Within r2SCAN on r2SCAN+rVV10 geometries, a Co atom (bonded to 5 C and Co) of intact adsorbed dicobalt hexacarbonyl tert-butylacetylene on pristine p(2×2)-reconstructed Ge(100) with buckled dimers (0.78 nm⁻² coverage) (remark: partly dissociated, with a bond stretched by over 18%) is found to have a ground-state Bader charge of Co of 0.60 e, a Bader charge of Co with the core hole (hole charge included) of 0.45 e and a gain in QTAIM electron population of the adsorbate due to the core hole (exaggerates the charge transfer) of 0.39.